{"formula": "MgZnZr₆O₂", "sg": "Fm-3m", "xc": "r2SCAN+rVV10", "remark": "doubtful: the cell and its end members may not have kept one structure", "E_mix (ref. MgZr₃O and ZnZr₃O, both Pm-3m) [meV per atom]": 7.551}